Simulation summary

Within HSE06, trigonal TaZrC2 (P-3m1) is found to have a bulk modulus B of 291 GPa. rhombohedral USrMg2O6 (R-3) was studied in MACE-MPA-0 (machine-learned potential), where its bulk modulus B equals 112 GPa. tetragonal CoTi2Si2 (P4/mbm) was studied in SevenNet-0 (machine-learned potential), where its bulk modulus B equals 163 GPa. tetragonal LuSbO4 (I4_1/amd) (fixed LuVO4 cell) was studied in PET-MAD-S 1.6+D3(BJ) (machine-learned potential), where its bulk modulus B equals 218 GPa. Within MACE-MPA-0 (machine-learned potential), cubic Bi4Ag3La3 (I-43d) is found to have a bulk modulus B of 54 GPa. Within PBEsol, cubic AuBa (Pm-3m) is found to have a bulk modulus B of 40 GPa. Within SevenNet-0 (machine-learned potential), trigonal GaZn2Y3 (P-3m1) is found to have a bulk modulus B of 63 GPa. Cu2AuSn (P4/mmm) was studied in PET-OMat-S (machine-learned potential), where its bulk modulus B equals 104 GPa. tetragonal AgZrGe2 (P4/nmm) was studied in PBEsol, where its bulk modulus B equals 122 GPa. tetragonal Tl2PdIr2FeTi2 (P-4m2) was studied in HSE06, where its bulk modulus B equals 192 GPa. In2AlP2As (P3m1) was studied in GFN1-xTB (tight binding), where its bulk modulus B equals 62 GPa. Within r2SCAN, triclinic Ga2HgO2Se2 (P1) is found to have a bulk modulus B of 52 GPa.